Al3Nb (I4/mmm), Ni on Al's site, the 4d Al site, D022 structure
functional: LAK + defect scattering theory
remark: not checked against measurements; only the initial slope, as a whole at.% may add far less
Δρ0,avg/c in the dilute limit: 156 μΩ cm per at.%

Co (Fm-3m, cubic), F at a vacancy trap site, ferromagnetic phase, 9 Co in the first coordination shell of F
functional: r²SCAN on rescaled RPBE geometries
remark: not checked against measurements; this functional tends to overestimate metals' moments
ZPE-uncorrected E_bind(F_i–vacancy) with attraction taken as positive: 2.16 eV
ZPE-corrected binding energy Eb between interstitial F and the vacancy (RPBE ZPE, positive when binding is favourable): 2.19 eV

Cu (Fm-3m, cubic), interstitial N-N pair, cell with 108 lattice sites, solute–solute distance 3.71 Å, 1 bridging host atom, both N atoms 6-fold coordinated to Cu
functional: r2SCAN
relaxation volume difference ΔΩ_rel (pair minus sum of isolated defects): 0.1 Å3
largest shift in position of any host atom: 0.19 Å
net Bader charge of nitrogen: -1.21 e
minimum N-Cu distance: 1.86 Å

dissociative attachment (e + PtS → Pt + S⁻, gas phase)
functional: ωB97M-V//ωB97X-D3(BJ)
remark: not checked against measurements; unsure, as CCSD(T) disagrees; includes a large, rough spin-orbit shift; a ground state's spin is unsure
Eth (thermochemical, 0 K): 1.57 eV

amorphous phase of InGaZnO4 (270 K/ps quench), Zn atom (bonded to 5 O; 2.84 Å from the defect) at interstitial H (charge -1; as H on metal; nearest metals Ga at 1.6 Å, Zn at 2.5 Å, Zn at 2.8 Å, Ga at 3.1 Å and Ga at 3.2 Å)
functional: r2SCAN
remark: not checked against measurements; a learned potential made the glass; usually not the lowest form at this charge; without the cell's charged background, about 0.2 eV higher per unit of positive charge; with the core hole its sign may differ
initial-state Zn 1s binding energy relative to the average for zinc in the defect-free film: -0.04 eV
Zn 1s BE shift (initial state only, same atom, defective minus pristine): 0.05 eV

CO2 adsorbed on Mo(110) precovered with 10.7 O per nm², 1.12 nm² cell
functional: optB88-vdW//rev-vdW-DF2
remark: the same calculation in rev-vdW-DF2 missed its lab check on clean surfaces; the layer has a lower arrangement that the search missed
adsorption energy, with more negative values meaning stronger binding: -0.32 eV
change in adsorption energy relative to the clean surface (positive = weaker binding): 1.22 eV

amorphous InZnO_x (In/Zn = 1/5), Zn atom (neighbours O at 1.86, 1.93 and 1.96 Å; nearest metal Zn at 2.85 Å; 3.99 Å from the defect) at interstitial H (charge +1; as a hydroxyl; nearest metals Zn at 2.3 Å, Zn at 2.4 Å, Zn at 2.4 Å, Zn at 2.5 Å and Zn at 2.9 Å)
functional: LAK ΔSCF on r²SCAN geometries
remark: not checked against measurements; a learned potential made the glass; includes a lasting rearrangement of the glass; without the cell's charged background, about 0.2 eV higher per unit of positive charge
Zn 2p chemical shift in binding energy, referenced to the average of all Zn sites in the defect-free film: 0.57 eV

amorphous In-Ga-Zn-O (In:Ga:Zn = 4:1:1), O atom (bonded to 2 In and 1 Zn at 1.92 to 2.06 Å), defect-free, melt-quenched sample 2
functional: LAK on r²SCAN geometries
remark: such values missed their lab check; a learned potential made the glass
¹⁷O quadrupolar coupling constant C_Q: 4.32 MHz

the gas-phase dissociative ionization e⁻ + RhFCl2 → RhCl2 + F⁺ + 2 e⁻
functional: PBE0-D3(BJ)//ωB97X-D3(BJ)
remark: not checked against measurements
Eth (thermochemical, 0 K): 20.28 eV

polar orthorhombic Hf0.5Zr0.5O2 whose cation sites are 12.5% Al and 6.25% Ge, with 3.12% of the O sites vacant to compensate, all stresses relaxed to zero, one SQS model Hf13Zr13Al4Ge2O62, homogeneous (not domain-wall) switching with polar and spacer layers swapped
functional: r²SCAN+rVV10
remark: the polar phase is strongly distorted
average displacement of the anions with respect to the cations: 0.387 Å
path-averaged effective charge of an anion: -1.93 e

missing N atom near the interface of a Si2N2O film on Si(001), 1.4 Å into the amorphous Si2N2O from interface 1, total charge +2, reaction: H in the N vacancy → the vacancy + H on a nearby anion
functional: r2SCAN
remark: one path at one site in one model; the products have a lower arrangement; only H's modes are counted; not checked against measurements
forward-barrier shift from zero-point motion with hydrogen: -0.071 eV
ΔE_ZPE‡ (forward, D): -0.050 eV
ΔE_ZPE,rev (H): -0.177 eV
ZPVE correction to the reverse reaction barrier with D: -0.125 eV
ZPE(final state) − ZPE(initial state), H isotope: 0.106 eV
zero-point energy contribution to ΔE of reaction, with deuterium: 0.075 eV

the gas-phase dissociation Ir(OAc)3 → Ir(OAc)2 + OAc
functional: B2GP-PLYP-D3(BJ)//ωB97X-D3(BJ)
remark: not checked against measurements
BDE(0 K): 3.36 eV

polar orthorhombic ZrO2 whose cation sites are 6.25% La and 6.25% Gd, with 3.12% of the O sites vacant to compensate, no applied stress, one SQS realization with cell contents Zr28La2Gd2O62
functional: r²SCAN+rVV10
remark: not checked against measurements; the polar phase is strongly distorted
direction-averaged optical permittivity: 4.92

near-interfacial V_O defect with one S atom added, a-HfO2 on a-InGa3Zn2O8, d_int = 0.7 Å (in a-InGa3Zn2O8, from interface #1)
functional: HSE06
remark: one site in one model; one charge is only metastable; the glass itself may hold the carrier; includes a wider rearrangement of the stack; this method missed its lab check
trap energy ET − EV for the +2/+1 transition, with respect to the a-InGa3Zn2O8 valence band: 3.15 eV

amorphous In-Ga-Zn-O (In:Ga:Zn = 5:1:3), In atom (bonded to 6 O; 3.84 Å from the defect) at an O vacancy holding one H (charge -1; as H on metal; the missing O was bonded to 1 Ga and 2 Zn; nearest metals In at 1.6 Å, In at 1.8 Å, Zn at 1.9 Å, Zn at 3.5 Å and In at 3.6 Å)
functional: LAK on r²SCAN geometries
remark: such values missed their lab check, which had only other elements; a learned potential made the glass; it may ionize in a larger cell; metals trap two of the electrons, and in HSE06 such forms are almost never as stable as charge +1
¹¹⁵In quadrupolar coupling constant C_Q: -203 MHz

monoclinic HfO2 (P2_1/c, monoclinic), defect pair of H in an interstitial position and Si substituting for Hf, charge +1, atom: Si with 4 O at 1.63 to 1.69 Å, part of the defect
functional: r²SCAN ΔSCF
remark: such values missed their lab check; the frozen core may make Si's shifts 10 to 20% too large
Si 2p XPS chemical shift vs. Si on the Hf site (q = 0): 0.01 eV
initial-state component of the Si 2p XPS chemical shift, referenced to silicon substituting for hafnium in the 0 charge state: -0.06 eV
final-state contribution to the Si 2p core-level shift relative to Si on the Hf site in charge state 0: 0.07 eV

gas-phase dissociation SiEt(OMe)⁻ → SiEt⁻ + OCH3
functional: ωB97M-V//ωB97X-D3(BJ)
remark: not checked against measurements
energy of dissociation at 0 K: 4.03 eV

quartz (SiO2) (P3_221, trigonal), defect pair of Sn substituting for Si and B substituting for Si, charge 0, spin 1/2, about C1 symmetry, nucleus: Si with 4 O at 1.60 to 1.65 Å, 3.11 Å from the atom with the most spin
functional: DD-PBE0 on HSE06 geometries
local spin population from Voronoi analysis: -0.002 electrons

aqueous half-reaction [Ir(OH)4(H2O)2] + H⁺ + e⁻ ⇌ [Ir(OH)3(H2O)3]
functional: PBE0-D3(BJ)/SMD//B3LYP-D4 with no outer waters
remark: the same calculation in ωB97M-V/SMD missed its lab check; the method's mean absolute error on like measurements is 0.38 V
E⁰ vs. standard hydrogen electrode: 0.51 V

gaseous AlBr3(PMe3), name: tribromo(trimethylphosphine)aluminium
functional: binary-encounter-Bethe (BEB) theory on Hartree-Fock orbitals with an ωB97M-V threshold
remark: not checked against measurements
total electron-impact ionization cross section Q_ion(70 eV): 26.2 Å²
total electron-impact ionization cross section Q_ion(100 eV): 24.7 Å²
total electron-impact ionization cross section Q_ion(200 eV): 18.7 Å²
total electron-impact ionization cross section Q_ion(500 eV): 10.5 Å²
total electron-impact ionization cross section Q_ion(1000 eV): 6.29 Å²

Si-Si bond cleavage in SiH2(OH)-SiH3 (a cluster model of silicon) by HF2⁻ in aqueous solution, 3 extra explicit H2O, [etchant] = 1 M, associative pathway
functional: PBE0-D3(BJ)/SMD//B3LYP-D4
remark: this method missed its lab check; the change with temperature is unreliable
log10 k (Eyring, per bond, k in s⁻¹, 80 °C, 1 M etchant): 2.0

wurtzite AlN (P63mc), Mo on Al's site, charge +1, 2 unpaired electrons, no free-carrier scattering, averaged over directions
functional: PBEsol (partly with r²SCAN force constants) + T-matrix and Boltzmann transport
remark: the same calculation in r2SCAN missed its lab check on dopants that give free carriers; the defect's scattering is probably a little low; leaves out scattering by the defect's spin or reorientation
phonon thermal conductivity at 300 K and a defect density of 1 × 10¹⁷ cm⁻³: 311 W/mK
κph (T = 300 K, n_def = 1 × 10¹⁸ cm⁻³): 299 W/mK
κL at 300 K with 1 × 10¹⁹ defects/cm³: 240 W/mK
lattice thermal conductivity at 300 K for a defect concentration of 1 × 10²⁰ cm⁻³: 121 W/mK
κ_lat(300 K) at a defect concentration of 1×10²¹ cm⁻³: 37.1 W/mK

bare Ru(0001), (1-ethyl-1,4-cyclohexadiene)(ethylbenzene)ruthenium adsorbed on a full inhibitor layer of acetylacetone (enol) (bound by Hacac → C5H7O2* + ½ H2; 2.5 per nm²), less one molecule per cell,, 1.57 nm² cell
functional: transition-state theory on r²SCAN+rVV10
remark: not checked against measurements; with estimated vibrations
Arrhenius E_des for intact molecular desorption at 250 °C: 1.17 eV
log10(ν_des / s⁻¹) for desorption of the intact molecule at 250 °C: 19.1
base-10 logarithm of the rate constant for desorption of the intact molecule in s⁻¹ at 150 °C: 5.1
base-10 logarithm of the rate constant for desorption of the intact molecule in s⁻¹ at 250 °C: 7.8
base-10 logarithm of the rate constant for desorption of the intact molecule in s⁻¹ at 350 °C: 9.6

ScAl7N8 (Cm), Sn on Al's site, an ordered alloy, on the 2a site with 4 N neighbours at a mean 1.91 Å
functional: HSE06
remark: a charge may not be stable; the host's gap may be too narrow; this method missed its lab check
(-/2-) thermodynamic transition level above the valence band edge: 5.20 eV
(-/2-) thermodynamic transition level below the conduction band edge: 0.18 eV